Computed values

With HSE06 on r2SCAN geometries, we obtain for an O atom (neighbours Ga at 1.86 Å (which has 4 O), In at 2.15 Å (5 O), In at 2.30 Å (5 O), In at 2.30 Å (4 O); 3.57 Å from the defect) at an O vacancy holding one H (charge 0; as H on metal; the missing O was bonded to 1 In, 1 Ga and 1 Zn; nearest metals Zn at 1.7 Å, Ga at 1.9 Å, In at 2.8 Å, Ga at 3.2 Å and Zn at 3.7 Å) in low-density amorphous InGaZnO₄ (4.75 g/cm³) (remark: a learned potential made the glass; it may ionize in a larger cell; this form is never the stable one in HSE06) a s contribution to the local spin moment in the PAW sphere of 0.009 electrons and a l = 1 projected spin population in the atom's PAW augmentation sphere of 0.036 electrons.
Calculations on an O-site vacancy neighboring an interstitial H atom in beta-Ga₂O₃ (C2/m, #12) (O site in a shell of 3 Ga, mean radius 1.91 Å, charge states +3 and +2 with net moments of 0 μB and 1 μB respectively, the +3 state being metastable) with r2SCAN (remark: it has rearranged away from the named sites; one charge is never the lowest (negative U); the pair isn't bound at some charges; from an extrapolated curve; such values missed their lab check) yield a relaxation energy in charge state +2, from the equilibrium geometry of charge state +3 of 1.77 eV.
Calculations on the reaction O-H* + HfCl4 → O-HfCl3* + HCl (first ligand exchange) on α-cristobalite SiO2(101) with 2.4 OSiMe3 and 2.4 OH per nm² (1.63 nm² surface cell) with rev-vdW-DF2//r2SCAN+rVV10 (remark: not checked against measurements) yield a ΔE_ads before reaction (negative if bound) of -0.73 eV, an energy of reaction between isolated reactants and isolated products of -0.02 eV, a reaction energy to the adsorbed product state, referenced to the separated reactants, before desorption of -0.38 eV and an energy cost of desorbing the gaseous product from the surface of 0.36 eV.
With RPBE on r2SCAN+rVV10 geometries, we obtain for one Pd atom on free-standing monolayer 1T-HfS2 with one S vacancy in the upper face (remark: not checked against measurements) an energy barrier for penetration through the sheet from above, measured from the landing site of 2.68 eV and an activation energy for passing through the sheet from below, starting from the landing site of 1.30 eV.